Simulation summary

| formula | space group | functional | result |
|---|---|---|---|
| Co₄Ga₃Ge | P4/mmm, No. 123 | r2SCAN | interband ε2 (3 eV) 9.4; interband ε2 (5 eV) 12 |
| Ba₂Au₂Bi₃ | C2/m, No. 12 | r²SCAN+rVV10 | states at Fermi level with spin-orbit coupling 0.34 per eV per atom |